DFT results

| crystal | space group | case | functional | remark | result |
|---|---|---|---|---|---|
| BiAsSeTe2 | R3m | freestanding sheet, 3 layers | optB86b-vdW | doubtful | ionization energy 5.12 eV |
| rhombohedral WS2 | - | freestanding sheet, 4 layers | vdW-DF | - | hole mass (harmonic mean over directions) 0.804 m_e |
| AlInGaPSb2(110) surface | C2221 | 11.5 Å film | DFT-PBEsol | - | electron affinity 3.71 eV |
| WMo2C3 | Cm | (010) surface, 7.2 Å film | DFT-PBEsol | - | calculated band gap 0.00 eV |